Crystal & Space group & Case & Method & Remark & Result \\
\hline
substrate-free Hf$_{0.5}$Zr$_{0.5}$O$_{2}$ film 6 cation layers thick, cut parallel to the (-111) plane of the monoclinic P21/c crystal & - & Hf and Zr in alternate planes, bare, doped with 1 La for Hf and 1 F for O per 44 Å² cell, dopants in the second cation layer & r²SCAN on r²SCAN+rVV10 geometries & not checked against measurements & ΔE$_{sol}$ for host + hexagonal La$_{2}$O$_{3}$ + HF → La-doped host + monoclinic HfO$_{2}$ + H$_{2}$O 0.114 eV per La; ΔE$_{vac}$(doped) − ΔE$_{vac}$(undoped) with ΔE$_{vac}$ taken as dopant-side face minus far face 0.48 eV \\
MoBr3 adsorbed on Si-terminated hexagonal MoSi2(10-11) & - & - & optB88-vdW//rev-vdW-DF2 & the same calculation in rev-vdW-DF2 missed its lab check; the surface itself rearranges; some starts fell apart, so it may be short-lived & adsorption energy (negative values indicate binding) -3.99 eV; formation energy E$_{f}$ with respect to solid molybdenum and gaseous HBr and H$_{2}$ -3.42 eV \\
cleavage of the Si–Ge bond by HF in water for the Si(OH)F$_{2}$-GeH$_{3}$ cluster model of SiGe & - & 3 added explicit waters, c(etchant) = 1 mol/L, along the associative path & PBE0-D3(BJ)/SMD//B3LYP-D4 & this method missed its lab check; the change with temperature is unreliable; ωB97M-V's barriers for Ge and SiGe are far above those from measured etch rates & log10(k$_{Eyring}$/s⁻¹) per bond at 80 °C with 1 mol/L etchant 0.4 \\
gaseous AsMe2(SMe) & - & name: (methanethiolato)dimethylarsine & binary-encounter-Bethe (BEB) theory on G0W0 levels//ωB97X-D3(BJ) & not checked against measurements & total ionisation cross section σ$_{ion}$ for 10 eV electrons 0.536 Å²; total ionisation cross section σ$_{ion}$ for 12 eV electrons 1.64 Å²; total ionisation cross section σ$_{ion}$ for 15 eV electrons 3.84 Å²; total ionisation cross section σ$_{ion}$ for 20 eV electrons 8.23 Å²; total ionisation cross section σ$_{ion}$ for 30 eV electrons 14.0 Å²; total ionisation cross section σ$_{ion}$ for 50 eV electrons 18.0 Å² \\
low-density a-InGaZnO$_{4}$ (ρ = 4.75 g/cm³) & - & In atom (bonded to 4 O; 3.74 Å from the defect) at two interstitial H from a split H2 (charge 0; as one H on metal and a hydroxyl; the metals nearest to either H are Zn at 1.9 Å, In at 1.9 Å, Ga at 2.4 Å, In at 2.5 Å and Zn at 3.2 Å) & DFT-r2SCAN & not checked against measurements; a learned potential made the glass; with the core hole its sign may differ & initial-state In 1s binding energy relative to the average for indium in the defect-free film 0.78 eV; In 1s binding energy shift in the initial-state approximation, relative to the same atom without the defect 0.46 eV \\
Pmc21 MgZnO$_{2}$ doped with 2.6×10^21 cm^-3 Cl on O sites (6.25% substitution) & - & ordered alloy, periodic array of neutral dopants, site beside 2 Mg and 2 Zn, at the undoped r2SCAN lattice, site symmetry m, no spin-orbit coupling & LAK on r²SCAN geometries & the same calculation in HSE06 missed its lab check; another form is close in energy, and other methods may prefer it & Fermi level relative to the valence band maximum 4.559 eV; shift of the absorption edge to higher energy 1.731 eV; optical effective mass of electrons m*$_{opt}$ 0.598 m0; Drude plasma frequency 2.47 eV \\
amorphous Ga-Zn oxide (Ga:Zn = 1:1) & - & O atom (bonded to 2 Ga and 1 Zn; 2.88 Å from the defect) at an O vacancy holding one H (charge +1; as H on metal; the missing O was bonded to 1 Ga and 3 Zn; nearest metals Zn at 1.7 Å, Zn at 2.0 Å, Ga at 2.1 Å, Zn at 2.9 Å and Ga at 3.4 Å) & DFT-r2SCAN & not checked against measurements; a learned potential made the glass; without the cell's charged background, about 0.2 eV higher per unit of positive charge; with the core hole its sign may differ & initial-state O 1s binding energy relative to the average for oxygen in the defect-free film -0.44 eV; O 1s binding energy shift in the initial-state approximation, relative to the same atom without the defect 0.03 eV \\
amorphous In-Ga-Zn oxide (In:Ga:Zn = 3:1:1) & - & Zn atom (bonded to 3 O at 1.88 to 1.94 Å), defect-free, quenched sample 5 & r²SCAN with semicore states & such values missed their lab check; a learned potential made the glass & ⁶⁷Zn NQCC (C_Q) 50.6 MHz \\
adsorbate-free β-Si$_{3}$N$_{4}$(10-10) & - & surface Si atom (bonded to 3 N, and to N of the adsorbate; 0.4 Å above the adsorbate-free surface's top heavy atom) beside intact adsorbed SiMe3(NMe2), adsorption density 0.76 nm⁻² & PBEsol ΔSCF on r²SCAN+rVV10 geometries & its lab check passed, but had no case like this; a bond of the surface opens & E$_{B}$(Si 2p3/2) (adsorbate-free surface E$_{vac}$ = 0, calibrated to one experimental line) 107.75 eV; Si 2p3/2 core-level shift with respect to the substrate line 0.48 eV \\
MgO & Fm-3m & Cr on Mg's site, neutral, 4 unpaired electrons & PBEsol (partly with r²SCAN force constants) + T-matrix and Boltzmann transport & the same calculation in r2SCAN missed its lab check; leaves out scattering by the defect's spin or reorientation; may not be converged in the phonon mesh; sensitive to a small gap between the defect's levels & defect concentration at which κ$_{latt}$(300 K) is 10% below its defect-free value 4.1e+19 per cm³; defect concentration at which κ$_{latt}$(300 K) is 50% below its defect-free value 7e+20 per cm³ \\
cleavage of the Sn–O bond by H$_{3}$PO$_{4}$ in water for the Sn(OH)$_{3}$-OSn(OH)$_{3}$ cluster model of SnO$_{2}$ & - & with 2 extra explicit water molecules and 1 M etchant, route where the new group first attaches to the metal & ωB97M-V/SMD//B3LYP-D4 & this method missed its lab check; includes the metal's uptake of water; the metal may hold too few waters; forms with a further bridge, which can be much lower, were left out & electronic energy of the entrance-channel complex relative to the separated-reactant asymptote -140.4 kJ/mol; electronic energy of TS1 (Sn–O bond formation and H transfer) relative to the separated reactants -122.8 kJ/mol; E$_{el}$(INT1, bond intact, new non-water group on the metal) − E$_{el}$(separated reactants) -171.2 kJ/mol; ΔE$_{el}$ of INT2 vs. separated reactants (scissile bond intact, new non-aqua ligand on the metal) -196.1 kJ/mol; electronic energy of the product complex relative to the isolated reactants -146.5 kJ/mol \\
the reaction Al(CH3CH(CH2)CH3)3* → Al(CH3CH(CH2)CH3)2* + CH3CH(CH2)CH3* on Al/Ni-terminated NiAl(110) precovered with 1.8 PF3 per nm² & - & 1.64 nm² cell & RPBE//rev-vdW-DF2 & an adsorbed state may be short-lived; the saddle has no imaginary mode on a rigid slab; the reactant is unbound in this method, so this means little & forward activation barrier from the adsorbed reactant 0.50 eV \\
decomposition of adsorbed SiH$_{3}$N(CH$_{3}$)$_{2}$ to adsorbed SiH$_{2}$N(CH$_{3}$)$_{2}$ and adsorbed H on silicon-terminated C54 TiSi$_{2}$(111) with 13.2 preadsorbed fluorine atoms per square nanometer & - & cell cross-section 1.36 nm^2 & r²SCAN+rVV10//rev-vdW-DF2 & the same calculation in rev-vdW-DF2 missed its lab check on clean surfaces' barriers; the surface itself rearranges; the layer rearranges into a lower form than its reference; it may split as it lands; the layer has a lower arrangement that the search missed; the barrier may be too high, as the path starts above the reactants' lowest state; counts from the reactant's rearranged layer; the top may be too high, as its layer is in a higher form than the reactant's; the search may have missed a lower arrangement of the layer; may include a further rebuilding of the surface; the layer is metastable & forward activation barrier from the adsorbed reactant 1.37 eV \\
(110)-oriented silicon in which every top surface atom carries one H atom & - & etch step (*Si)(*SiH)2Si• + CCl4(g) → (*Si)(*SiH)2SiCl + CCl3(g) (the dangling bond taking Cl from CCl4), supercell cross-section 1.25 nm² & HSE06-D3(BJ)//r²SCAN+rVV10 with a ωB97M-V cluster correction & r2SCAN+rVV10 missed its lab check on barriers; no saddle was found; semilocal DFT tends to lower or remove radicals' barriers; the barrier from the intact adsorbed state is unknown & effective barrier (largest energy rise from an earlier to a later state along the pathway, including desorption) 0.33 eV \\
hydroxylated m-ZrO$_{2}$(001) at a bridging OH coverage of 7.5 nm⁻² & - & C atom (in C5H7O2; bonded to O and 2 C; one of 2 alike) of reacted acetylacetone (enol) (split into C5H7O2 (on Zr) and H (on O)), adsorption density 0.93 nm⁻² & PBEsol ΔSCF on r²SCAN+rVV10 geometries & not checked against measurements; other products may be lower & core-level C 1s binding-energy shift relative to C bonded to O and 2 C in gaseous Hacac, C-O 1.25 Å, C-C 1.43 to 1.50 Å -1.16 eV \\
second intermediate in the aqueous cleavage of the Si-N bond of Si(NH2)3-N(SiH3)2 (a cluster model of silicon nitride) by H2O2 (keeping its O-O bond) & - & 3 further explicit waters, etchant at 1 mol/L, associative path; at this point: adduct & ωB97M-V/SMD//B3LYP-D4 & - & WBI of the Si–N bond to the leaving group 0.65; intrinsic atomic orbital partial charge on the central silicon atom 1.72 e; partial charge on the leaving nitrogen from intrinsic atomic orbital analysis -1.34 e; Wiberg bond order of the new Si–O bond 0.71 \\